ZnAl<sub>4</sub>As<sub>4</sub>S (R3m, no. 160), +2.4% biaxial strain in the (0001) plane by r2SCAN+D3(BJ)-ATM => lowest optical phonon at the zone centre (negative if imaginary) 53.97 cm⁻¹, mean electronic relative permittivity 7.753, long-wavelength refractive index (mean over directions) 2.784
Ta2Cu (I4/mcm) by HSE => calculated band gap 0.00 eV
MgCdS2 (P-4m2) by HSE => calculated smallest direct gap 3.013 eV
SnSi<sub>5</sub> (I-4m2, no. 119), at 1.5 GPa by r²SCAN => change in volume -1.696 %
orthorhombic NiGe (Pnma), +1.6% biaxial strain in the (010) plane by HSE (remark: doubtful: the k-mesh, or the interpolation on it, may be too coarse) => density of states within about 0.2 eV of the Fermi level 0.205 states/eV per atom, mean in-plane stress, positive in tension 1.779 GPa
RbNaCdSnCl<sub>6</sub> (R3, no. 146) by PET-MAD-S 1.6 (machine-learned potential) (remark: without LO-TO splitting) => top optical phonon 256 cm-1
Y<sub>2</sub>ZnNi<sub>3</sub> (R-3m, no. 166) by HSE => density of states within about 0.2 eV of the Fermi level 0.449 states/eV per atom
ZrNi<sub>4</sub>Zn (F-43m, no. 216) by MS-B86bl => volume 12.6 Å³/atom
SrNi<sub>2</sub>Zn<sub>3</sub> (P6/mmm, no. 191) by r²SCAN => resistivity times mean free path, ρλ (along c) 6.889 10⁻¹⁶ Ω m²
VZn<sub>3</sub> (Fm-3m, no. 225) by HSE => density of states within about 0.2 eV of the Fermi level 0.204 states/eV per atom, spin polarisation near the Fermi level 6.62 %, shear modulus (Hill average) 51.33 GPa, Young's modulus (Hill average) 129.0 GPa, Poisson's ratio (Hill average) 0.257
GaSeI (C2/m, no. 12) by r2SCAN+D3(BJ) => volume 31.9 Å³/atom
Fr3LaF6 (I4/m) by r²SCAN => density 5.756 g/cm³, mean distance to the nearest neighbour 2.549 Å, lattice constant a 7.107 Å, lattice constant c 10.53 Å, mean distance from the La site to its 6 nearest neighbours 2.328 Å